According to r2SCAN+D3(BJ)-ATM, a N-for-O substitution (3-fold site) in rhombohedral SrMgS2O8 [R-3] (1-in-24 replacement) (remark: doubtful: it includes the strain energy of another functional's geometry) has a substitution energy E_sub of 4.89 eV. According to MACE-MPA-0+D3(BJ) (machine-learned potential), Pt substituting for Y in rock-salt YN [Fm-3m] (1 in 16) has a substitution energy E_sub of 6.64 eV.